Simulation summary

Task: estimate the HSE06 hybrid DFT result for Mg at the Al position neighboring Mg at the Al position in alpha-alumina (charge -1, spin 1/2, about C1 symmetry, nucleus: O with 3 Al at 1.84 to 1.92 Å and 1 Mg at 2.13 Å, 2.55 Å from the atom with the most spin).
Answer: principal component of A(¹⁷O) with the smallest absolute value 0.91 MHz, principal component of A(¹⁷O) with the second-largest magnitude 0.97 MHz, ¹⁷O HFC principal value Aii (greatest in magnitude) -25.6 MHz and core-polarization contribution to the ¹⁷O isotropic hyperfine coupling constant 7.04 MHz

Task: estimate the HSE06 hybrid DFT result for a missing Si atom neighboring S at the O position in alpha-quartz silica (P3_221) (charge -1, spin 1/2, about C1 symmetry, nucleus: O with 1 Si at 1.58 Å, 2.22 Å from the atom with the most spin) (remark: this charge is never the stable one).
Answer: principal component of A(¹⁷O) with the smallest absolute value -90.4 MHz, principal component of A(¹⁷O) with the second-largest magnitude -91.2 MHz, ¹⁷O HFC principal value Aii (greatest in magnitude) -229 MHz and core-polarization contribution to the ¹⁷O isotropic hyperfine coupling constant 37.6 MHz